Calculated properties

| Crystal | Symmetry | Functional | Remark | Result |
|---|---|---|---|---|
| Fm-3m Cu(111) on P-3m1 Er2O2Se(0001) | - | r2SCAN+rVV10 | - | shortest interatomic distance across the interface 2.11 Å; interface dipole 1.38 eV |
| tetragonal WSi2(101) covered by hexagonal LaCu2(10-11) | - | r2SCAN+rVV10 | - | work of separation per unit area 2.82 J/m²; shortest interatomic distance across the interface 2.23 Å; V_CPD -2.01 eV |
| cubic HfC(100) on chalcopyrite CuAlTe2(001) | - | r2SCAN+rVV10 with HSE06 band edges | this method failed a lab check: a barrier's change between two metals on one substrate | electron Schottky barrier 1.26 eV; hole Schottky barrier 0.855 eV |
| LiGeS2 | P-1 | r2SCAN | - | bulk modulus B0 22 GPa |
| orthorhombic MoO3(100) covered by cubic ScAl3(110) | - | r2SCAN+rVV10 | - | shortest interatomic distance across the interface 1.77 Å; interface dipole -3.04 eV |
| rhombohedral TlBiS2(10-11) covered by tetragonal SnO2(100) | - | r2SCAN+rVV10 | - | work of separation per unit area 0.518 J/m²; shortest interatomic distance across the interface 2.57 Å; interface dipole 1.72 eV |
| hexagonal GST-147 | - | r2SCAN+D4 | - | cell volume per atom 32 Å³ per atom |
| orthorhombic GdAlO3(100)/trigonal Hf2N2S(01-11) heterojunction, fit 2 | - | r2SCAN+rVV10 with HSE06 band edges | 4f levels left out | valence band lineup (GdAlO3 measured from Hf2N2S) -3.23 eV; conduction band lineup (GdAlO3 measured from Hf2N2S) 1.86 eV |
| monoclinic ZrO2(110) covered by tetragonal ScPO4(110) | - | r2SCAN+rVV10 | - | work of separation per unit area 1.09 J/m²; shortest interatomic distance across the interface 1.88 Å; interface dipole 1.52 eV |
| bcc Ta(110) on PuBr3-type DyCl3(010) | - | r2SCAN+rVV10 with HSE06 band edges | this method failed a lab check: a barrier's change between two metals on one substrate; 4f levels left out | electron Schottky barrier 0.231 eV; hole Schottky barrier 4.55 eV |
| Amm2 BaTiO3(010) on P4/nmm Bi2OS2(001), fit 2 | - | r2SCAN+rVV10 | - | work of separation per unit area 0.550 J/m²; shortest interatomic distance across the interface 2.60 Å; interface dipole -0.697 eV |
| Pnma LaAsTe(001) on Fd-3m Si(100) | - | r2SCAN+rVV10 with HSE06 band edges | - | valence band lineup (LaAsTe measured from Si) 0.0578 eV; conduction band lineup (LaAsTe measured from Si) -0.603 eV |
| zircon-type TaBO4(100)/hexagonal MoS2(0001) heterojunction | - | r2SCAN+rVV10 with HSE06 band edges | - | valence band lineup (TaBO4 measured from MoS2) -3.01 eV; conduction band lineup (TaBO4 measured from MoS2) 0.833 eV |
| orthorhombic Sr2Sn(001)/rhombohedral Ba3As2O8(01-12) heterojunction | - | r2SCAN+rVV10 with HSE06 band edges | - | valence band lineup (Sr2Sn measured from Ba3As2O8) 5.33 eV; conduction band lineup (Sr2Sn measured from Ba3As2O8) -0.407 eV |
| Cu(111) on Ga2O3(01−12) (corundum structure) | - | r2SCAN+rVV10 | this method failed a lab check: a work of adhesion's change between two substrates | interface separation energy 1.42 J/m²; adhesion energy Wad (capped at twice the metal's surface energy) 1.42 J/m²; contact angle θ 103 deg |
| PdGe on Si(001) | - | r2SCAN with HSE06 band edges | - | electron Schottky barrier 0.617 eV; hole Schottky barrier 0.502 eV |